PBEsol predicts that tetragonal Fe₃Ni₄Ga (P4/mmm) has an isotropic aggregate V_S of 3.088 km/s and a θ_D from elastic constants of 462.3 K.